Q: What does SevenNet-l3i5 (machine-learned potential) give for monoclinic NbTe2 (space group C2/m) (+1.5% uniaxial strain along [010])?
A: The strain energy is 0.870 meV atom⁻¹ and the uniaxial tensile stress (negative in compression) is 0.652 GPa.

Task: estimate the DFT-PBEsol result for In2B2PAs3 (space group Cm) (+0.75% biaxial strain in the (010) plane).
Answer: strain energy 1.191 meV atom⁻¹ and mean in-plane stress σ∥ (positive = tensile) 1.359 GPa

Task: estimate the r2SCAN+D3(BJ)-ATM result for orthorhombic C6H5I2N (space group P2_12_12_1) (+2% biaxial strain in the (010) plane, other dimensions held).
Answer: strain energy 0.610 meV atom⁻¹ and mean in-plane stress σ∥ (positive = tensile) 0.301 GPa

Q: What does rSCAN give for WS3 (space group Pm-3m) (-0.5% uniaxial strain along [111]) (remark: doubtful: the k-mesh, or the interpolation on it, may be too coarse)?
A: The strain energy is 0.149 meV atom⁻¹ and the uniaxial tensile stress (negative in compression) is -0.378 GPa.